When Y4BiAs3 (Pm-3m) is calculated with LAK (remark: doubtful: it includes the strain energy of another functional's geometry), the energy of mixing from YAs and YBi in the Fm-3m structure is 80.72 meV/atom.